Computed values

Crystal  Functional  Result
surface of NC–Si(O)–O–Si–OH dimers  PBE  strain and crowding energy E_strain+crowding 0.67 eV per dimer; ionisation energy 6.69 eV
H3CO–Si(NH)–CH2–Si–H dimers  PBE  strain and crowding energy E_strain+crowding 1.29 eV per dimer; ionisation energy 3.41 eV
HO–Si(NH)–NH–Si–NH2 surface dimer (strain ε = −1%)  PBE  strain and crowding energy E_strain+crowding 0.97 eV per dimer; ionisation energy 3.16 eV
HO–Si(O)–NH–Si(O)–CH3 dimers at +0.5% strain  PBE  strain and crowding energy E_strain+crowding 1.37 eV per dimer; ionisation energy 4.46 eV
surface with H2N–Si(NH)–O–Si–H dimers at a strain of −1%  PBE  strain and crowding energy E_strain+crowding 0.89 eV per dimer; ionisation energy 3.87 eV
H3CO-Si(NH)(O)-CH2-Si-H dimer structure (ε = −1%)  PBE  strain and crowding energy E_strain+crowding 1.42 eV per dimer; ionisation energy 3.08 eV
surface with H3CO–Si(O)(O)–NH–Si–OH dimers  PBE  strain and crowding energy E_strain+crowding 0.13 eV per dimer; ionisation energy 3.73 eV
+1.5% strained H3C-Si-CH2-Si-H dimer structure  PBE  strain and crowding energy E_strain+crowding 0.41 eV per dimer; ionisation energy 3.77 eV
+1% strained Si surface made up of F-Si-Si-Br dimers  PBE  strain and crowding energy E_strain+crowding 0.17 eV per dimer
H3C-Si(NH)-O-Si-OCH3 dimer model with +1.5% imposed strain  PBE  strain and crowding energy E_strain+crowding 0.81 eV per dimer; ionisation energy 3.63 eV
H3CO-Si(O)-NH-Si-Cl dimer structure (ε = +1%)  PBE  strain and crowding energy E_strain+crowding 0.69 eV per dimer; ionisation energy 4.10 eV
Cl–Si–O–Si(NH)–F surface dimer (strain ε = +2%)  PBE  strain and crowding energy E_strain+crowding 0.54 eV per dimer; ionisation energy 5.66 eV
H–Si–O–Si(O)–NH2 dimers at +0.5% strain  PBE  strain and crowding energy E_strain+crowding 0.50 eV per dimer; ionisation energy 4.25 eV
HS–Si–S–Si(O)–OCH3 dimers at +1% strain  PBE  strain and crowding energy E_strain+crowding 1.21 eV per dimer; ionisation energy 4.14 eV
+1.5% strained surface of H–Si–CH2–Si–OCH3 dimers  PBE  strain and crowding energy E_strain+crowding 0.19 eV per dimer; ionisation energy 3.60 eV
HS-Si(O)-O-Si-CN dimer model with +0.5% imposed strain  PBE  strain and crowding energy E_strain+crowding 0.87 eV per dimer; ionisation energy 6.25 eV
surface of H2N–Si–NH–Si(O)–F dimers strained by +0.5%  PBE  strain and crowding energy E_strain+crowding 0.33 eV per dimer; ionisation energy 4.70 eV
HO-Si-NH-Si(O)(O)-OH dimer structure at ε = +2%  PBE  strain and crowding energy E_strain+crowding -0.26 eV per dimer; ionisation energy 4.25 eV
surface of H3CO–Si(O)(O)–O–Si–OH dimers  PBE  strain and crowding energy E_strain+crowding -0.05 eV per dimer; ionisation energy 4.23 eV
H3C–Si–CH2–Si(NH)–OCH3 dimers at −1% strain  PBE  strain and crowding energy E_strain+crowding 1.89 eV per dimer; ionisation energy 3.34 eV
NC-Si-Si-F surface dimer (ε = +1.5%)  PBE  strain and crowding energy E_strain+crowding 0.35 eV per dimer
H2N–Si–Si–F dimers at +2% strain  PBE  strain and crowding energy E_strain+crowding 0.13 eV per dimer; ionisation energy 4.57 eV
dimerized H3C–Si(O)(O)–Si–SH surface strained by +1%  PBE  strain and crowding energy E_strain+crowding 0.77 eV per dimer; ionisation energy 4.35 eV
H–Si–Si–CH3 dimer with O inserted into the dimer bond (+1% applied strain)  PBE  strain and crowding energy E_strain+crowding 0.20 eV per dimer; ionisation energy 4.37 eV